When Pd at the (10-11)[1-210] symmetric tilt grain boundary in hcp Ru (one solute atom per 0.66 nm²) is calculated with r2SCAN (remark: this method missed its lab check), the impurity segregation energy from substitutional solution in bulk ruthenium, energetically most favourable site (negative if bound) is -0.14 eV. When Nb at the coincidence interface between Ru(0001) and bcc Ta(110) (Γ = 1/0.76 atoms/nm², 6:5 interface supercell, twisted by 19.5°, Ta lattice strained 0.2% and -1.8%) is calculated with RPBE (remark: not checked against measurements; an idealized interface, with no sites tried inside the Ta), the impurity segregation energy from substitutional solution in bulk ruthenium, energetically most favourable site (negative if bound) is -0.17 eV.